Mg3Zn4Te7 (R3m)
functional: r²SCAN
hole effective mass (harmonic mean over directions): 0.351 m0